When NiTa2Te5 (Cmcm, #63) is calculated with r²SCAN+rVV10, the formation energy per atom is -0.40 eV per atom.

When ordered Zr2Sn0.5Si0.5 (P4/mcc, #124) is calculated with DFT (r2SCAN), the formation energy per atom is -0.65 eV per atom.

We ran DFT (r2SCAN) on Mn3VHf2 (R-3m, #166) and found that its formation energy per atom is -0.19 eV per atom.

When Zr3S4 (P-1, #2) is calculated with DFT (r2SCAN), the formation energy per atom is -1.83 eV per atom.

When AlPdMg (Pnma, #62) is calculated with DFT (r2SCAN), the formation energy per atom is -0.64 eV per atom.

When NpSc3Li4Te8 (R-3m, #166) is calculated with r²SCAN+rVV10, the formation energy per atom is -1.34 eV per atom.

When RhNiZr2 (P21/m, #11) is calculated with DFT (r2SCAN), the formation energy per atom is -0.65 eV per atom.

When Mg3Ca2Sr2 (Cmmm, #65) is calculated with DFT (r2SCAN), the formation energy per atom is 0.00 eV per atom.

We ran r²SCAN+U on MnCeRb2O4 (P2/m, #10) and found that its formation energy per atom is -2.40 eV per atom.

We ran r²SCAN+rVV10 on ZnMgCs2Cl6 (R-3m, #166) and found that its formation energy per atom is -2.10 eV per atom.

When Ca2HfPt7P3 (I-4m2) is calculated with DFT (r2SCAN), the formation energy per atom is -1.13 eV per atom.

When MgCe2N2Se2 (C2/m, #12) is calculated with DFT (r2SCAN), the formation energy per atom is -1.76 eV per atom.

When Tutton's salt Rb2Ni(SO4)2·6H2O is calculated with r²SCAN+U, the formation energy per atom is -1.43 eV per atom.

We ran DFT (r2SCAN) on SrCa2Mg (P4mm) and found that its formation energy per atom is -0.02 eV per atom.

When BiBa7Sb2O2 (I4/mmm, #139) is calculated with r²SCAN+rVV10, the formation energy per atom is -1.78 eV per atom.

When Zn2YbSb2 (P-3m1, #164) is calculated with r²SCAN+rVV10, the formation energy per atom is -0.53 eV per atom.

We ran DFT (r2SCAN) on AuIrRh2 (P4/mmm, #123) and found that its formation energy per atom is 0.05 eV per atom.

When InPt9Fe2 (P4/mmm, #123) is calculated with DFT (r2SCAN), the formation energy per atom is -0.34 eV per atom.

When Sn9Pd2Sr3 (Immm, #71) is calculated with DFT (r2SCAN), the formation energy per atom is -0.43 eV per atom.

We ran DFT (r2SCAN) on Ga2Mn2YC (P4/mmm, #123) and found that its formation energy per atom is -0.42 eV per atom.

We ran DFT (r2SCAN) on Ga2Rh5Si (Pbam, #55) and found that its formation energy per atom is -0.68 eV per atom.

When C8H14N4OS (P-1, #2) is calculated with r²SCAN+rVV10, the formation energy per atom is -0.11 eV per atom.

We ran DFT (r2SCAN) on Fe3Ge2 (P-6m2, #187) and found that its formation energy per atom is 0.03 eV per atom.

We ran r²SCAN+rVV10 on SnNpLiCl6 (P-31c, #163) and found that its formation energy per atom is -1.92 eV per atom.